crystal, space group, theory, remark, theoretical minimum vertical band gap [eV]
ZrHf3O8, No. 115, HSE06@PBE, -, 6.434
Al3Ga3P5As, No. 25, LAK, -, 2.207
alpha-sodium disulfide, -, PBE+D3(BJ), -, 1.674
Mo4SSeTe6, No. 156, LDA, doubtful: the gap is so narrow that the bands may be crossed or inverted, 0.519